{"compound": "WMoS₂Se₂", "space_group": "No. 160", "method": "rev-vdW-DF2", "average volume per atom [Å³ per atom]": 19.4}
{"compound": "Pb₄Te₃Se", "space_group": "No. 221", "system": "+2% [110] uniaxial strain, lateral dimensions fixed", "method": "PBEsol", "average nearest-neighbor distance [Å]": 3.175, "shortest Se–neighbor distance in the first coordination shell [Å]": 3.175, "longest Se–X distance (X = first-shell neighbor) [Å]": 3.207}
{"compound": "ScGaAl₂N₄", "space_group": "No. 111", "method": "PBEsol0", "calculated E_gap [eV]": 5.04}
{"compound": "In3AlGa2Se6", "system": "sheet, +1.2% biaxial strain in its plane", "method": "PBEsol", "remark": "doubtful", "IP [eV]": 6.07}